DFT results

Calculations on a (10-10)-oriented wurtzite cadmium telluride surface in P63mc, no. 186 (15.9 Å slab) with DFT-PBEsol yield an E_vac − E_VBM of 5.25 eV. In the lab, CdTe (F-43m) shows an ionisation energy of 5.72 eV.
Calculations on the (010) surface of Sn2STe in Cm (4.3 Å film) with DFT (r2SCAN) yield an E_vac − E_VBM of 4.97 eV.
With DFT-PBEsol, we obtain for a (100)-oriented AlInP2 surface in P-4m2, no. 115 (18.0 Å slab) an E_vac − E_VBM of 5.34 eV.
With DFT-PBEsol, we obtain for the (100) surface of RbKS3 in Cmc21 (7.4 Å film) an E_vac − E_VBM of 4.56 eV.